First-principles data

Calculations on neutral bismuth on the calcium site in CaCuBi intermetallic (P31m, no. 157) (27-atom simulation cell, with respect to the elemental phases) with r2SCAN meta-GGA yield a ΔEf of 3.32 eV.